DFT results

| crystal | symmetry | lab value | theory | V_0 (MLIP-relaxed structure) [Å³ per atom] | MLIP formation energy (MLIP-relaxed structures) [eV atom⁻¹] | formation energy with respect to competing phases, with relaxations and energies from the same ML interatomic potential [meV/atom] |
|---|---|---|---|---|---|---|
| Cr2CCl2 | R-3m | - | the learned potential PET-OMATPES, at its own relaxed structure and not DFT's | 15.74 | -0.791 | 136 |
| TlLa2NiO5 | P4/mbm | - | the learned potential PET-OMATPES, at its own relaxed structure and not DFT's | 15.01 | -2.411 | 115 |
| Y2Pt3Al | P21/m | - | the learned potential PET-MAD, at its own relaxed structure and not DFT's | 19.76 | -1.258 | 58 |
| Co2Pt2O8H3 | P1 | - | the learned potential PET-OMATPES, at its own relaxed structure and not DFT's | 9.71 | -0.892 | 79 |
| S2Cl6O | P1 | - | the learned potential PET-MAD, at its own relaxed structure and not DFT's | 29.43 | -0.413 | 22 |
| LaTa2O6 | Cmmm | - | the learned potential PET-MAD, at its own relaxed structure and not DFT's | 13.84 | -3.272 | 54 |
| V16Ge7C6 | P3m1 | - | the learned potential PET-OMATPES, at its own relaxed structure and not DFT's | 12.16 | -0.423 | 108 |
| AgTiO3 | R-3c | - | the learned potential PET-MAD, at its own relaxed structure and not DFT's | 11.09 | -1.888 | 177 |
| GdTl8Ge | Cmcm | - | the learned potential PET-OMATPES, at its own relaxed structure and not DFT's | 28.77 | -0.164 | 22 |
| Li2Sr2Ni2N3 | I4/mmm | - | the learned potential PET-OMATPES, at its own relaxed structure and not DFT's | 16.19 | -0.559 | 22 |
| Lu12Co4Ni3 | Immm | - | the learned potential PET-OMATPES, at its own relaxed structure and not DFT's | 20.89 | -0.207 | 75 |
| CePt4Be4 | P42/nmc | - | the learned potential PET-OMATPES, at its own relaxed structure and not DFT's | 14.05 | -0.866 | 44 |
| TiFe2GaAs | I4/mmm | - | the learned potential PET-OMATPES, at its own relaxed structure and not DFT's | 13.24 | -0.277 | 217 |
| Ba2Mn2O5 | Cmcm | - | the learned potential PET-OMATPES, at its own relaxed structure and not DFT's | 14.70 | -2.569 | 28 |
| Th3Co2Ge5Si2 | Cmmm | - | the learned potential PET-OMATPES, at its own relaxed structure and not DFT's | 18.84 | -0.620 | 49 |
| NdPd4Hg3 | I4/mmm | - | the learned potential PET-OMat, at its own relaxed structure and not DFT's | 20.83 | -0.398 | 75 |
| ThP2O6Cl2 | P21/c | - | the learned potential PET-MAD, at its own relaxed structure and not DFT's | 16.97 | -2.628 | 37 |
| Mg4NiCd | F-43m | - | the learned potential PET-OMATPES, at its own relaxed structure and not DFT's | 19.31 | -0.075 | 31 |
| ThTiPO | P4/nmm | - | the learned potential PET-MAD, at its own relaxed structure and not DFT's | 17.09 | -2.357 | 78 |
| Na2MnSO4F2 | P-1 | - | the learned potential PET-OMATPES, at its own relaxed structure and not DFT's | 12.47 | -2.258 | 5 |
| LaPd3Si2 | Imma | - | the learned potential PET-MAD, at its own relaxed structure and not DFT's | 17.44 | -0.849 | 74 |
| PtAl | Pm-3m | PtAl (P213): formation enthalpy -47.95 kcal/mol, or -1.04 eV/atom (298 K) | the learned potential PET-MAD, at its own relaxed structure and not DFT's | 14.52 | -0.988 | 118 |
| Ca4CoO5 | R-3m | - | the learned potential PET-OMATPES, at its own relaxed structure and not DFT's | 12.85 | -2.741 | 55 |
| CuTi2O5 | C2/c | - | the learned potential PET-MAD, at its own relaxed structure and not DFT's | 10.40 | -2.593 | 92 |
| HfBH6 | Pban | - | the learned potential PET-MAD, at its own relaxed structure and not DFT's | 6.75 | -0.208 | 96 |
| MnB2O4 | Pmna | - | the learned potential PET-OMATPES, at its own relaxed structure and not DFT's | 8.12 | -2.227 | 209 |
| Na3MoRh2As3 | P21/m | - | the learned potential PET-MAD, at its own relaxed structure and not DFT's | 19.49 | -0.518 | 26 |
| PbMn2O4 | Ama2 | - | the learned potential PET-OMATPES, at its own relaxed structure and not DFT's | 12.43 | -1.808 | 51 |
| FeTi2N3 | R3m | - | the learned potential PET-OMATPES, at its own relaxed structure and not DFT's | 10.01 | -1.285 | 12 |
| Gd2UO4N | R3m | - | the learned potential PET-OMATPES, at its own relaxed structure and not DFT's | 13.67 | -3.289 | 42 |
| CoAcO3 | Imma | - | the learned potential PET-OMATPES, at its own relaxed structure and not DFT's | 11.82 | -2.531 | -79 |
| MnNi2N | P4/nmm | - | the learned potential PET-OMATPES, at its own relaxed structure and not DFT's | 10.11 | -0.220 | 77 |